Computed values

According to DFT (r2SCAN), Be on Ga's site next to interstitial Li in zinc-blende GaAs [F-43m] (charge 0, C3v symmetry, local vibrational mode: the 2nd highest of 4, 2-fold degenerate) (remark: may depend on the cell's size and k-points) has a ν_harm of 411 cm⁻¹ and a harmonic frequency with ⁶Li replacing ⁷Li at the defect's Li site of 414 cm⁻¹.
According to rev-vdW-DF2, the band of the O-H stretch of weakly hydrogen-bonded OH bonded to Si (the lower in wavenumber of 2 such; one mode per cell) at the reacting site before the step O-H* + Hf(NEt2)4 → O-Hf(NEt2)3* + HNEt2 on α-cristobalite SiO2(101) with 4.9 single silanols per nm² (1.6 nm² cell) (remark: such values missed their lab check in r2SCAN+rVV10) has a ν̃_harm of 3540 cm⁻¹.
At the rev-vdW-DF2 level, the band of the bend of OH bonded to two Zn (one mode per cell) at the reacting site before the step O-H* + SiH3(NiPr2) → O-SiH3* + HNiPr2 on a-InGaZnO4 (6.9 OH/nm²) (1.2 nm² cell) (remark: such values missed their lab check in r2SCAN+rVV10; one small patch, and a learned potential made the glass) shows a ν̃_harm of 869 cm⁻¹.
At the rev-vdW-DF2 level, the band of the O-H stretch of hydrogen-bonded OH bonded to Si (one mode per cell) at the reacting site after the step O-H* + HfCl4 → O-HfCl3* + HCl on β-Si3N4(0001) covered with OH (6.0 nm⁻²) and NH (6.0 nm⁻²) (1.5 nm² cell) (remark: such values missed their lab check in r2SCAN+rVV10; the product may have lower forms) shows a ν̃_harm of 3508 cm⁻¹.
At the r2SCAN+rVV10 level, a gain peak (mostly the C-H stretch of CH bonded to two C, Ir and Ru) in the infrared difference spectrum (after less before, reacting groups only, field normal to the surface, 20 cm-1 line width) of the step Ru(EtCp)2 → C14H17Ru* + H* (Ru(EtCp)2 dissociates at a C-H bond of an ethyl's CH3) on pristine Ir(111) slab (1.0 nm² cell) (remark: such values missed their lab check in r2SCAN+rVV10; the product may have lower forms) shows a ν̃_harm of 2562 cm⁻¹.
At the r2SCAN+rVV10 level, the band of the O-C stretch of CH3 bonded to O (mixed with the symmetric Hf-O stretch of O bonded to C and Hf; the higher in wavenumber of 2 such; one mode per cell) at the reacting site after the step Si-H* + Hf(OMe)4 → Si-Hf(OMe)3* + MeOH on Si(100)-(2×1), with one H on each dimer atom (1.2 nm² cell) (remark: the product may have lower forms) shows a ν̃_harm of 1223 cm⁻¹ and a harmonic wavenumber after deuteration (H → D) of 1219 cm⁻¹.
According to r2SCAN+rVV10, the band of the skeletal bend at C bonded to O, Ru and W (mixed with the skeletal bend at C bonded to O and W; skeletal bend at W bonded to four C and four Ru; the higher in wavenumber of 2 such; one mode per cell) at the reacting site after the step W(CO)5* → W(CO)4* + CO* (earlier: W(CO)6 dissociates at its bond to CO) on pristine Ru(0001) slab (1.0 nm² cell) (remark: such values missed their lab check in r2SCAN+rVV10; the product may have lower forms) has a ν̃_harm of 399 cm⁻¹.
At the DFT-PBEsol level, the band of the C-H stretch of CH3 bonded to Si (one mode per cell) at the reacting site after the step SiMe2(NMe2)2 → SiMe2(NMe2)* + NMe2* on bare (-111) surface of monoclinic HfO2 (1.3 nm² cell) (remark: such values missed their lab check in r2SCAN+rVV10; the product may have lower forms) shows a ν̃_harm of 2999 cm⁻¹.